- KAgO2 (space group Pmmm): SevenNet-l3i5 (machine-learned potential) volume 17 Å³ per atom
- TiNbMo5 (space group Fmm2): DFT (PBEsol) volume 16 Å³ per atom